Calculated properties

Li₂CdGeS₄ (Pmn2₁, No. 31); HSE06, on the structure from r2SCAN; high-frequency dielectric constant (HSE06) 4.39
Sr₂Cu₂ZrSe₅ (C2/m, No. 12); r2SCAN; volume per atom 23.5 Å3/atom